First-principles data

At the r2SCAN level, the Mn_Al substitution at the CSL Σ9 (221)[1-10] symmetric tilt boundary in RuAl (CsCl structure) (most stable solute configuration, Γ = 1/0.80 atoms/nm²) shows a r_min(Mn–Ru) measured from the solute of 2.51 Å, a r_min(Mn–Al) measured from the solute of 2.72 Å, a Mn solute charge from Bader analysis of 0.69 e, an on-site moment of the Mn solute by Hirshfeld population analysis of 3.31 Bohr magnetons and a Voronoi volume of the Mn solute of 14.2 Å³.